Calculated properties

Crystal & Symmetry & Case & Functional & Result \\
\hline
Cu2 O2 Pb1 & C2/c & temperature: 300 & HSE06 & κ$_{ph}$ at 300 K along the most thermally conductive direction, from the BTE at the HSE06 level 4.38 W/m·K; mean phonon thermal conductivity κ$_{ph}$ at 300 K for isotopically pure material (Boltzmann transport, HSE06) 3.48 W/m·K; four-phonon scattering fraction for heat-carrying phonons at 300 K (BTE, HSE06) 13.4 %; phonon mean free path at 50% cumulative lattice thermal conductivity at 300 K (BTE, HSE06) 28.0 nm; lattice thermal conductivity along the a axis at 300 K from the Boltzmann transport equation with HSE06 4.02 W/m·K; lattice thermal conductivity along the b axis at 300 K from the Boltzmann transport equation with HSE06 3.20 W/m·K \\
HgZn2Al2 & Immm & - & r²SCAN+rVV10, from the Fermi surface & average plasma frequency ω$_p$ 9.48 eV \\
As2 Cd3 Hg1 P3 Sb3 & P2$_1$ & - & r²SCAN & lattice contribution to the thermal conductivity at 300 K, maximized over direction (Boltzmann equation, r2SCAN functional) 2.68 W/m·K; isotropic average of the lattice thermal conductivity tensor at 300 K without isotopic disorder (phonon Boltzmann equation, r2SCAN meta-GGA) 2.47 W/m·K; Γ$_{4ph}$/Γ$_{total}$ of heat-carrying phonons at 300 K (r2SCAN, BTE) 12.2 %; mean free path above which phonons carry half of the heat at 300 K (Boltzmann transport, r²SCAN) 215.2 nm; r2SCAN-BTE κ$_l$ ∥ a at 300 K 2.68 W/m·K; phonon thermal conductivity along b at 300 K from r²SCAN Boltzmann transport calculations 2.57 W/m·K \\
Bi2 La5 O6 & I4/mmm & - & r²SCAN, for the best-conducting or the mean polarisation & energy of the first plasmon for the polarisation of highest conductivity or averaged over polarisations 2.05 eV \\
Cr12 Cs4 Ni8 O48 Rb1 Tl3 & R3 & temperature: 300 & Boltzmann equation in r²SCAN+U & mean relative phonon linewidth at 300 K (r2SCAN+U) 6.1 %; fraction of the lattice thermal conductivity from wave-like tunneling at 300 K in r2SCAN with a Hubbard U correction 82 % \\
Heusler YbPd$_2$Pb & - & - & r²SCAN & average volume per atom 20 Å^3/atom \\
As2 Co2 Cs1 & I4/mmm & double counting: fixed, bands: pbesol, kelvin: 600, wavelength: 5000 & PBEsol+DMFT at 600 K with no U on the anions and a fixed double counting, paramagnetic, from the conductivity under 0.5 eV & plasma energy ħω_p from σ$_1$(ω) below 0.5 eV in dynamical mean-field theory 3.03 eV \\
Bi3 Sm1(111) slab & Pm$\bar{3}$m & - & r²SCAN+rVV10 & γ$_{surf}$ 0.5 J/m^2 \\